Computed values

AgAuSi4P4 in P2/c, no. 13 by PET-OMat-S (machine-learned potential) -> isotropic shear modulus μ (Hill approximation) 19.77 GPa, E_VRH 52.67 GPa, Hill-averaged Poisson ratio 0.332, longitudinal sound velocity v_l (polycrystalline) 4.310 km s⁻¹, transverse sound velocity v_t of the polycrystalline aggregate 2.161 km s⁻¹, Θ_D (elastic) 260.6 K
Bi8Al3Ga5 in R3m, no. 160 by PET-OMAD-S (machine-learned potential) -> isotropic shear modulus μ (Hill approximation) 18.22 GPa, E_VRH 47.50 GPa, elastic constant C11 69.07 GPa, elastic constant C12 27.96 GPa, elastic constant C13 23.68 GPa, elastic constant C33 73.70 GPa
Ta3Mo4 in R3m by PET-OMat-S (machine-learned potential) -> isotropic shear modulus μ (Hill approximation) 78.91 GPa, E_VRH 212.2 GPa, total energy with respect to the I4/mmm structure 50.14 meV per atom, Hill-averaged Poisson ratio 0.344, longitudinal sound velocity v_l (polycrystalline) 5.029 km s⁻¹, transverse sound velocity v_t of the polycrystalline aggregate 2.450 km s⁻¹
GaAlK2S4 in C2, no. 5 by PBEsol -> isotropic shear modulus μ (Hill approximation) 6.65 GPa, E_VRH 17.62 GPa, Hill-averaged Poisson ratio 0.325, longitudinal sound velocity v_l (polycrystalline) 3.493 km s⁻¹, transverse sound velocity v_t of the polycrystalline aggregate 1.778 km s⁻¹
Ni3Co in Pmmn, no. 59 by SevenNet-l3i5 (machine-learned potential) -> isotropic shear modulus μ (Hill approximation) 91.72 GPa, E_VRH 241.3 GPa, Hill-averaged Poisson ratio 0.316, longitudinal sound velocity v_l (polycrystalline) 6.155 km s⁻¹, transverse sound velocity v_t of the polycrystalline aggregate 3.195 km s⁻¹, Θ_D (elastic) 480.8 K
AlNi2Cd in P4/mmm, no. 123 by SevenNet-l3i5 (machine-learned potential) -> isotropic shear modulus μ (Hill approximation) 38.06 GPa, E_VRH 104.1 GPa, elastic constant C11 177.6 GPa, elastic constant C12 113.6 GPa, elastic constant C13 110.5 GPa, elastic constant C33 154.5 GPa
Ga2Zn2N2SO in Pm, no. 6 by SevenNet-l3i5 (machine-learned potential) -> isotropic shear modulus μ (Hill approximation) 47.65 GPa, E_VRH 126.0 GPa, Hill-averaged Poisson ratio 0.323, longitudinal sound velocity v_l (polycrystalline) 5.918 km s⁻¹, transverse sound velocity v_t of the polycrystalline aggregate 3.028 km s⁻¹, Θ_D (elastic) 420.7 K
Au5Co in Cmmm, no. 65 by PET-OMat-S (machine-learned potential) (remark: not the ground state) -> isotropic shear modulus μ (Hill approximation) 18.52 GPa, E_VRH 53.09 GPa, Hill-averaged Poisson ratio 0.433, longitudinal sound velocity v_l (polycrystalline) 3.049 km s⁻¹, transverse sound velocity v_t of the polycrystalline aggregate 1.044 km s⁻¹, Θ_D (elastic) 137.5 K